When (Sr, Hf) co-substituted perovskite BaTiO3 (4 Sr on Ba sites and 4 Hf on Ti sites per 8 formula units) (P1, one SQS, σij = 0, pseudocubic frame with a ≤ b ≤ c) is calculated with PBEsol on r2SCAN+rVV10 geometries (remark: not checked against measurements), the average Born effective charge of Ti along the a axis is 6.04 e, the mean Born effective charge Z*bb of Ti is 5.87 e, the site-averaged BEC of Ti along c is 5.88 e, the average Born effective charge of Hf along the a axis is 6.18 e, the mean Born effective charge Z*bb of Hf is 6.15 e and the site-averaged BEC of Hf along c is 6.19 e.